First-principles data

Crystal & System & Functional & Remark & Enthalpy at 298 K relative to the separated reactants [kJ/mol] \\
\hline
product complex of the gas-phase abstraction Mo(PhEt)2 + OH → Mo(cyclo[C(CHCH3)CHCHCHCHCH])(PhEt) + H2O & doublet; PhEt: ethylbenzene & r2SCAN-D4//ωB97X-D3(BJ) & not checked against measurements & -154.9 \\
intermediate of the gas-phase silylation RhCp(CO)2 + SiH4 → Rh(SiH3)(CO)2 + CpH & multiplicity 1, with Rh–C (breaking) and Rh–Si (forming) as its only reacting bonds & PW6B95-D3(BJ)//ωB97X-D3(BJ) & not checked against measurements & 75.5 \\
gas-phase adduct of WCl$_6$ with N$_2$H$_4$ preceding protonolysis to W(NH$_2$NH)Cl$_5$ and HCl & spin singlet & r2SCAN-D4//ωB97X-D3(BJ) & not checked against measurements & -21.0 \\
post-reaction complex for the gas-phase ligand metathesis MoI$_4$ + Al(CH$_3$)$_3$ → Mo(CH$_3$)I$_3$ + Al(CH$_3$)$_2$I & multiplicity = 3 & r2SCAN-D4//ωB97X-D3(BJ) & not checked against measurements & -81.4 \\
the reactant complex of the gas-phase abstraction Ru(C2H5)Cp(CO)2 + H → Ru(CH3CH)Cp(CO)2 + H2 & doublet & PBE0-D3(BJ)//ωB97X-D3(BJ) & not checked against measurements & -1.1 \\
reactant complex of the gas-phase reaction Hf(N(CH3)2)3Cp + Si(OH)(NH2)3 → Hf(OSi(NH2)3)(N(CH3)2)3 + CpH & singlet; second reactant: a molecular model of a silanol on nitride; surface modeled: silicon nitride & r2SCAN-D4//ωB97X-D3(BJ) & not checked against measurements & -36.7 \\
the reactant complex of the gas-phase reaction Ru(C2H5)Cp(CO) + SiH3OH → RuH(OSiH3)(C2H5)Cp(CO) & singlet; second reactant: a molecular model of a lone silanol, in its smallest model; surface modeled: silica & r2SCAN-D4//ωB97X-D3(BJ) & not checked against measurements & -29.8 \\
the product complex of the gas-phase abstraction WH2Cp2 + Cl → WHCp2 + HCl & doublet & r2SCAN-D4//ωB97X-D3(BJ) & not checked against measurements; strong spin-orbit coupling is left out & -165.3 \\
the reactant complex of the gas-phase abstraction YCl3 + SiH3 → YCl2 + SiH3Cl & doublet & r2SCAN-D4//ωB97X-D3(BJ) & not checked against measurements & -42.9 \\
reactant complex of the gas-phase ligand exchange ScCp2Cl + AlH3 → ScHCp2 + AlH2Cl & spin singlet & ωB97M-V//ωB97X-D3(BJ) & not checked against measurements & -74.4 \\
product complex of the gas-phase reaction Hf(N(CH3)2)3Cp + Si(NH2)4 → Hf(NHSi(NH2)3)(N(CH3)2)2Cp + HN(CH3)2 & singlet; second reactant: a molecular model of an amino group; surface modeled: silicon nitride & PW6B95-D3(BJ)//ωB97X-D3(BJ) & not checked against measurements & -60.2 \\
reactant complex of the gas-phase abstraction Ru(chd)(CO)3 + OH → Ru(cyclo[CH2CHCHCHCHCH])(CO)3 + H2O & doublet; chd: 1,3-cyclohexadiene & PW6B95-D3(BJ)//ωB97X-D3(BJ) (ωB97X-V for some structures) & not checked against measurements & -109.1 \\